Computed values

r2SCAN+rVV10 predicts that ZrO2 (Pca2₁) (coherently strained (011) film, +3% biaxial, single ferroelectric domain, 1-axis long, 3-axis parallel to the fluorite-referenced polarization) has a clamped-ion piezoelectric constant e33 of 0.62 C/m², an internal-strain part of the piezoelectric constant e33 of -2.76 C/m² and a clamped-ion elastic constant C33 of 397 GPa.
r2SCAN+rVV10 predicts that Pca2₁ HfO2 with 3.12% Mg on cation sites, compensated by vacancies on 1.56% of O sites (Hf31MgO63 SQS (one configuration), (001) film, in-plane strain +3% biaxial, single domain, long axis labelled 1, polarization axis labelled 3 with its sense taken from the fluorite parent) has a clamped-ion piezoelectric constant e33 of 0.50 C/m², an internal-strain part of the piezoelectric constant e33 of -2.87 C/m² and a clamped-ion elastic constant C33 of 417 GPa.
r2SCAN+rVV10 predicts that Pca2₁ ZrO2 with 6.25% Y on cation sites, compensated by vacancies on 1.56% of O sites (Zr30Y2O63 SQS (one configuration), (001) film, in-plane strain +2% biaxial, single domain, long axis labelled 1, polarization axis labelled 3 with its sense taken from the fluorite parent) has a clamped-ion piezoelectric constant e33 of 0.56 C/m², an internal-strain part of the piezoelectric constant e33 of -2.64 C/m² and a clamped-ion elastic constant C33 of 397 GPa.
r2SCAN+rVV10 gives wz-AlN:Li,Si with 2.08% Li and 4.17% Si as percentages of all cation sites (cell and ions relaxed to zero stress, one Al45Si2LiN48 SQS cell, single ferroelectric domain) a clamped-ion piezoelectric constant e33 of -0.43 C/m², an internal-strain part of the piezoelectric constant e33 of 1.95 C/m² and a clamped-ion elastic constant C33 of 475 GPa.
r2SCAN+rVV10 predicts that wurtzite AlN alloyed with B at 8.33% of the cation sites (cell and ions relaxed to zero stress, one Al44B4N48 SQS cell, single ferroelectric domain) has a clamped-ion piezoelectric constant e33 of -0.45 C/m², an internal-strain part of the piezoelectric constant e33 of 1.84 C/m² and a clamped-ion elastic constant C33 of 494 GPa.
r2SCAN+rVV10 predicts that wurtzite Al0.67Sc0.33N alloyed with La at 8.33% of the cation sites ((0001) film, ε_xx = ε_yy = -2%, single SQS cell (Al28Sc16La4N48), single ferroelectric domain) has a clamped-ion piezoelectric constant e33 of -0.68 C/m², an internal-strain part of the piezoelectric constant e33 of 2.62 C/m² and a clamped-ion elastic constant C33 of 371 GPa.
r2SCAN+rVV10 gives wurtzite GaN with Zn on 16.7% of the cation sites and Si on 16.7% of the cation sites ((0001) film at 0% biaxial strain, one quasi-random Ga32Zn8Si8N48 cell, single domain) a clamped-ion piezoelectric constant e33 of -0.84 C/m², an internal-strain part of the piezoelectric constant e33 of 1.58 C/m² and a clamped-ion elastic constant C33 of 483 GPa.
r2SCAN+rVV10 gives wurtzite AlN with Ca on 8.33% of the cation sites and Zr on 8.33% of the cation sites ((0001) film at +3% biaxial strain, one quasi-random Al40Ca4Zr4N48 cell, single domain) a clamped-ion piezoelectric constant e33 of -0.31 C/m², an internal-strain part of the piezoelectric constant e33 of 2.81 C/m² and a clamped-ion elastic constant C33 of 373 GPa.
r2SCAN+rVV10 predicts that polar orthorhombic (Pca21) HfO2 with Ba on 3.12% of the cation sites and compensating vacancies on 1.56% of the O sites ((111) film at 0% biaxial strain, one quasi-random Hf31BaO63 cell, single domain, axis 1 the long one and 3 along the polarization as counted from fluorite) has a clamped-ion piezoelectric constant e33 of 0.58 C/m², an internal-strain part of the piezoelectric constant e33 of -2.02 C/m² and a clamped-ion elastic constant C33 of 439 GPa.
r2SCAN+rVV10 predicts that polar orthorhombic (Pca21) ZrO2 with Gd on 12.5% of the cation sites and Ta on 12.5% of the cation sites (stress-free, one quasi-random Zr24Gd4Ta4O64 cell, single domain, axis 1 the long one and 3 along the polarization as counted from fluorite) has a clamped-ion piezoelectric constant e33 of 0.65 C/m², an internal-strain part of the piezoelectric constant e33 of -2.79 C/m² and a clamped-ion elastic constant C33 of 419 GPa.
r2SCAN+rVV10 gives Pca2₁ ZrO2 with 3.12% Zn on cation sites, compensated by vacancies on 1.56% of O sites (Zr31ZnO63 SQS (one configuration), (001) film, in-plane strain 0% biaxial, single domain, long axis labelled 1, polarization axis labelled 3 with its sense taken from the fluorite parent) a clamped-ion piezoelectric constant e33 of 0.62 C/m², an internal-strain part of the piezoelectric constant e33 of -2.13 C/m² and a clamped-ion elastic constant C33 of 416 GPa.
r2SCAN+rVV10 predicts that Pca2₁ ZrO2 with 6.25% Ga on cation sites, compensated by vacancies on 1.56% of O sites (Zr30Ga2O63 SQS (one configuration), (001) film, in-plane strain 0% biaxial, single domain, long axis labelled 1, polarization axis labelled 3 with its sense taken from the fluorite parent) has a clamped-ion piezoelectric constant e33 of 0.59 C/m², an internal-strain part of the piezoelectric constant e33 of -1.86 C/m² and a clamped-ion elastic constant C33 of 431 GPa.
r2SCAN+rVV10 predicts that wurtzite ZnO ((0001) film at +2% biaxial strain, single domain) has a clamped-ion piezoelectric constant e33 of -0.62 C/m², an internal-strain part of the piezoelectric constant e33 of 2.25 C/m² and a clamped-ion elastic constant C33 of 282 GPa.
r2SCAN+rVV10 gives Si-doped wurtzite AlN with Si on 6.25% of cation sites and charge-compensating vacancies on 2.08% of cation sites (cell and ions relaxed to zero stress, one Al44Si3N48 SQS cell, single ferroelectric domain) a clamped-ion piezoelectric constant e33 of -0.43 C/m², an internal-strain part of the piezoelectric constant e33 of 1.94 C/m² and a clamped-ion elastic constant C33 of 481 GPa.
r2SCAN+rVV10 gives Pca2₁ ZrO2 with 3.12% Ca on cation sites, compensated by vacancies on 1.56% of O sites (Zr31CaO63 SQS (one configuration), (001) film, in-plane strain +1% biaxial, single domain, long axis labelled 1, polarization axis labelled 3 with its sense taken from the fluorite parent) a clamped-ion piezoelectric constant e33 of 0.59 C/m², an internal-strain part of the piezoelectric constant e33 of -2.38 C/m² and a clamped-ion elastic constant C33 of 406 GPa.
r2SCAN+rVV10 predicts that wurtzite AlN with B on 8.33% of the cation sites, with the dopants confined to every second basal plane (stress-free, Al44B4N48 cell, single domain) has a clamped-ion piezoelectric constant e33 of -0.44 C/m², an internal-strain part of the piezoelectric constant e33 of 1.90 C/m² and a clamped-ion elastic constant C33 of 496 GPa.
r2SCAN+rVV10 gives polar orthorhombic (Pca21) HfO2 with La on 6.25% of the cation sites and compensating vacancies on 1.56% of the O sites ((111) film at 0% biaxial strain, one quasi-random Hf30La2O63 cell, single domain, axis 1 the long one and 3 along the polarization as counted from fluorite) a clamped-ion piezoelectric constant e33 of 0.58 C/m², an internal-strain part of the piezoelectric constant e33 of -1.99 C/m² and a clamped-ion elastic constant C33 of 435 GPa.
r2SCAN+rVV10 gives polar orthorhombic (Pca21) Hf0.5Zr0.5O2 with Gd on 6.25% of the cation sites, Ce on 3.12% of the cation sites and compensating vacancies on 1.56% of the O sites (stress-free, one quasi-random Zr15Hf14Gd2CeO63 cell, single domain, axis 1 the long one and 3 along the polarization as counted from fluorite) a clamped-ion piezoelectric constant e33 of 0.58 C/m², an internal-strain part of the piezoelectric constant e33 of -2.00 C/m² and a clamped-ion elastic constant C33 of 423 GPa.
r2SCAN+rVV10 predicts that Pca2₁ ZrO2 with 6.25% Sc on cation sites, compensated by vacancies on 1.56% of O sites (Zr30Sc2O63 SQS (one configuration), (111) film, in-plane strain +1% biaxial, single domain, long axis labelled 1, polarization axis labelled 3 with its sense taken from the fluorite parent) has a clamped-ion piezoelectric constant e33 of 0.61 C/m², an internal-strain part of the piezoelectric constant e33 of -1.87 C/m² and a clamped-ion elastic constant C33 of 413 GPa.
r2SCAN+rVV10 predicts that Pca2₁ HfO2 with 12.5% Gd on cation sites, compensated by vacancies on 3.12% of O sites (Hf28Gd4O62 SQS (one configuration), (111) film, in-plane strain +2% biaxial, single domain, long axis labelled 1, polarization axis labelled 3 with its sense taken from the fluorite parent) (remark: functionals disagree widely) has a clamped-ion piezoelectric constant e33 of 0.47 C/m² and an internal-strain part of the piezoelectric constant e33 of -1.40 C/m².
r2SCAN+rVV10 gives wurtzite GaN alloyed with Y at 16.7% of the cation sites ((0001) film, ε_xx = ε_yy = -2%, single SQS cell (Ga40Y8N48), single ferroelectric domain) a clamped-ion piezoelectric constant e33 of -0.96 C/m², an internal-strain part of the piezoelectric constant e33 of 1.86 C/m² and a clamped-ion elastic constant C33 of 414 GPa.
r2SCAN+rVV10 predicts that wurtzite AlN alloyed with In at 16.7% of the cation sites ((0001) film, ε_xx = ε_yy = -2%, single SQS cell (Al40In8N48), single ferroelectric domain) has a clamped-ion piezoelectric constant e33 of -0.61 C/m², an internal-strain part of the piezoelectric constant e33 of 1.67 C/m² and a clamped-ion elastic constant C33 of 490 GPa.
r2SCAN+rVV10 gives polar orthorhombic (Pca21) ZrO2 with Ce on 3.12% of the cation sites (stress-free, one quasi-random Zr31CeO64 cell, single domain, axis 1 the long one and 3 along the polarization as counted from fluorite) a clamped-ion piezoelectric constant e33 of 0.66 C/m², an internal-strain part of the piezoelectric constant e33 of -2.40 C/m² and a clamped-ion elastic constant C33 of 419 GPa.
r2SCAN+rVV10 gives Pca2₁ Hf0.5Zr0.5O2 with 6.25% Y on cation sites, compensated by vacancies on 1.56% of O sites (unstressed, one Hf15Zr15Y2O63 special quasi-random structure, single-domain, long axis labelled 1, positive 3 along the polarization relative to the fluorite parent phase) a clamped-ion piezoelectric constant e33 of 0.59 C/m², an internal-strain part of the piezoelectric constant e33 of -2.02 C/m² and a clamped-ion elastic constant C33 of 429 GPa.
r2SCAN+rVV10 gives Pca2₁ ZrO2 with 9.38% Sr on cation sites, compensated by vacancies on 4.69% of O sites (unstressed, one Zr29Sr3O61 special quasi-random structure, single-domain, long axis labelled 1, positive 3 along the polarization relative to the fluorite parent phase) a clamped-ion piezoelectric constant e33 of 0.47 C/m², an internal-strain part of the piezoelectric constant e33 of -1.71 C/m² and a clamped-ion elastic constant C33 of 397 GPa.
r2SCAN+rVV10 predicts that wz-AlN:Zn,Ti with 16.7% Zn and 16.7% Ti as percentages of all cation sites ((0001) film, ε_xx = ε_yy = -3%, single SQS cell (Al32Zn8Ti8N48), single ferroelectric domain) has a clamped-ion piezoelectric constant e33 of -0.88 C/m², an internal-strain part of the piezoelectric constant e33 of 1.75 C/m² and a clamped-ion elastic constant C33 of 480 GPa.
r2SCAN+rVV10 predicts that polar orthorhombic HfO2 whose cation sites are 6.25% Gd and 3.12% Si, with 1.56% of the O sites vacant to compensate (unstressed, one Hf29Gd2SiO63 special quasi-random structure, single-domain, long axis labelled 1, positive 3 along the polarization relative to the fluorite parent phase) has a clamped-ion piezoelectric constant e33 of 0.57 C/m², an internal-strain part of the piezoelectric constant e33 of -1.38 C/m² and a clamped-ion elastic constant C33 of 449 GPa.
r2SCAN+rVV10 predicts that polar orthorhombic Hf0.5Zr0.5O2 whose cation sites are 12.5% La and 6.25% Si, with 3.12% of the O sites vacant to compensate (unstressed, one Hf13Zr13La4Si2O62 special quasi-random structure, single-domain, long axis labelled 1, positive 3 along the polarization relative to the fluorite parent phase) (remark: functionals disagree widely) has a clamped-ion piezoelectric constant e33 of 0.45 C/m² and an internal-strain part of the piezoelectric constant e33 of -0.35 C/m².
r2SCAN+rVV10 predicts that wurtzite AlN alloyed with Gd at 16.7% of the cation sites ((0001) film, ε_xx = ε_yy = 0%, single SQS cell (Al40Gd8N48), single ferroelectric domain) has a clamped-ion piezoelectric constant e33 of -0.54 C/m², an internal-strain part of the piezoelectric constant e33 of 2.12 C/m² and a clamped-ion elastic constant C33 of 410 GPa.
r2SCAN+rVV10 gives Pca2₁ HfO2 with 6.25% In on cation sites, compensated by vacancies on 1.56% of O sites (Hf30In2O63 SQS (one configuration), (001) film, in-plane strain -2% biaxial, single domain, long axis labelled 1, polarization axis labelled 3 with its sense taken from the fluorite parent) a clamped-ion piezoelectric constant e33 of 0.62 C/m², an internal-strain part of the piezoelectric constant e33 of -1.28 C/m² and a clamped-ion elastic constant C33 of 471 GPa.
r2SCAN+rVV10 predicts that wurtzite Al0.75Sc0.25N with Zn on 2.08% of the cation sites and Zr on 2.08% of the cation sites (stress-free, one quasi-random Al34Sc12ZrZnN48 cell, single domain) has a clamped-ion piezoelectric constant e33 of -0.53 C/m², an internal-strain part of the piezoelectric constant e33 of 2.75 C/m² and a clamped-ion elastic constant C33 of 384 GPa.
r2SCAN+rVV10 predicts that polar orthorhombic (Pca21) Hf0.5Zr0.5O2 with La on 6.25% of the cation sites and P on 6.25% of the cation sites (stress-free, one quasi-random Hf14Zr14La2P2O64 cell, single domain, axis 1 the long one and 3 along the polarization as counted from fluorite) (remark: the polar phase is strongly distorted; a more distorted form of the stress-free polar phase is lower; functionals disagree widely) has a clamped-ion piezoelectric constant e33 of 0.44 C/m² and an internal-strain part of the piezoelectric constant e33 of -2.23 C/m².